Computed values

We ran DFT (r2SCAN) on LuCuSSe (C2/m) and found that its heat of formation is -1.46 eV per atom.

We ran r2SCAN+rVV10 on Ta2GaCl6 (C2/m) (-1.5% biaxial strain in the (001) plane) and found that its density of states N(E) averaged over approximately E_F ± 0.2 eV is 0.121 states/eV per atom, its E_strain is 3.291 meV/atom and its half-trace of the in-plane stress tensor (compression negative) is -1.338 GPa.

When MgC2 (P42/mnm) ((001) in-plane biaxial strain of -0.8%) is calculated with MS2, the median photon energy of the optical transitions is 6.932 eV, the E_strain is 1.439 meV/atom and the half-trace of the in-plane stress tensor (compression negative) is -2.066 GPa.

We ran DFT (PBEsol) on Co5Ni2Si2Ge2 (P3m1) (+1% uniaxial strain along [11-20]) and found that its volume per atom is 11.4 A^3/atom.

When IrCuNi2Al4 (R-3m) is calculated with DFT (PBEsol), the volume per atom is 12.5 A^3/atom.

We ran DFT (PBEsol) on WAs2 (C2/m) ((100) in-plane biaxial strain of +2.4%) and found that its density of states N(E) averaged over approximately E_F ± 0.2 eV is 0.367 states/eV per atom, its E_strain is 16.03 meV/atom and its half-trace of the in-plane stress tensor (compression negative) is 6.357 GPa.

We ran DFT (PBEsol) on Sr2MgSe3 (P-3m1) and found that its single-crystal elastic constant C13 is 34.33 GPa, its single-crystal elastic constant C33 is 86.04 GPa, its single-crystal elastic constant C44 is 35.45 GPa, its polycrystalline Poisson's ratio ν (Hill average) is 0.264, its polycrystalline longitudinal elastic wave velocity v_l is 4.402 km s⁻¹ and its polycrystalline transverse sound velocity is 2.494 km s⁻¹.

When TiMnFe2Ir2Al2 (I-4) is calculated with DFT (r2SCAN) (remark: doubtful), the largest on-site spin moment is 3.351 μ_B.

When RhPdAs (P4/nmm) ([100] axis strained uniaxially by +1.6%) is calculated with vdW-DF-cx, the density of states N(E) averaged over approximately E_F ± 0.2 eV is 0.149 states/eV per atom.

We ran PBEsol+D3(BJ) on C8O4Se2 (Pca21) and found that its calculated bandgap is 1.38 eV.

When AgAlO2 (P63/mmc) (+2.4% biaxial strain in the (11-20) plane) is calculated with DFT-LDA, the median photon energy of the optical transitions is 4.599 eV, the E_strain is 16.76 meV/atom and the half-trace of the in-plane stress tensor (compression negative) is 10.06 GPa.

We ran PET-MAD-S 1.6+D3(BJ) (machine-learned potential) on CsTlCu2F4 (I222) and found that its volume per atom is 19.5 A^3/atom.

When UAg2Si2 (P4/nmm) is calculated with PET-OMat-S (machine-learned potential), the heat of formation is 0.08 eV per atom.

We ran DFT (PBEsol) on PbSrTi2O6 (P4/mmm) and found that its volume per atom is 11.9 A^3/atom.

When NaBaVF6 (P312) ((0001) in-plane biaxial strain of -1%) is calculated with DFT (r2SCAN), the volume per atom is 16.2 A^3/atom.

When La3Ru2Ge3 (C2/m) ((010) in-plane biaxial strain of -2%) is calculated with r2SCAN+D3(BJ), the volume per atom is 22.4 A^3/atom.